## zinc chloride (ZnCl₂) (Pna2₁, No. 33), (100) face, 9.6 Å thin film
PBE0@PBE results
calculated band-gap energy: 5.55 eV

## scandium germanide (ScGe) (Cmcm, No. 63), (001) face, 11.2 Å thin film
DFT (PBE) results
calculated band-gap energy: 0.00 eV